With LAK, we obtain for La2TiZnAs2O2 (P-4m2) (+1.5% [100] uniaxial strain) a density of states within about 0.2 eV of the Fermi level of 0.458 states/eV per atom.
With DFT (r2SCAN), we obtain for Hf4AlC2As (P-6m2) a density of states within about 0.2 eV of the Fermi level of 0.391 states/eV per atom.
With rMS-RPBEl, we obtain for Ru2IrO6 (P-3m1) a density of states within about 0.2 eV of the Fermi level of 0.338 states/eV per atom.
Calculations on Ti6O (P-31m) with DFT (PBEsol) yield a density of states within about 0.2 eV of the Fermi level of 0.753 states/eV per atom.
Calculations on MnCo2Pd5 (Cmmm) with DFT (r2SCAN) yield a density of states within about 0.2 eV of the Fermi level of 0.767 states/eV per atom, a spin polarisation near the Fermi level of -58.63 % and a largest spin moment on one atom of 3.944 μB.
With rev-vdW-DF2, we obtain for MoReS4 (P-6m2) (under 0.5 GPa pressure) a density of states within about 0.2 eV of the Fermi level of 0.604 states/eV per atom, a spin polarisation near the Fermi level of 4.20 % and a largest spin moment on one atom of 0.133 μB.
Calculations on AgCuCl6 (R-3) with vdW-DF3-opt2 yield a density of states within about 0.2 eV of the Fermi level of 1.006 states/eV per atom.
With DFT (PBEsol), we obtain for Lu3HfN4 (Cmmm) (on the lattice of Y3HfN4) a density of states within about 0.2 eV of the Fermi level of 0.137 states/eV per atom.
With DFT (LDA), we obtain for TiAuAg (I4mm) (same cell size and shape as ScAuAg) a density of states within about 0.2 eV of the Fermi level of 0.823 states/eV per atom, a mean Fermi velocity of 1.549 10⁵ m/s, a spin polarisation near the Fermi level of 13.33 % and a largest spin moment on one atom of 0.188 μB.
Calculations on tetragonal Sr2FeMoO6 (I4/m) with mBEEF yield a density of states within about 0.2 eV of the Fermi level of 0.178 states/eV per atom, a spin polarisation near the Fermi level of -100 % and a largest spin moment on one atom of 3.926 μB.
With LDA+SOC, we obtain for MnCuCoAl (F-43m) a density of states within about 0.2 eV of the Fermi level of 0.769 states/eV per atom, a largest spin moment on one atom of 2.984 μB and a largest orbital moment on one atom, in size of 0.040 μB.
With vdW-DF-cx, we obtain for Sn2PSe2 (R-3m) (+1.6% uniaxial deformation along [11-20], cell otherwise fixed) a density of states within about 0.2 eV of the Fermi level of 0.229 states/eV per atom.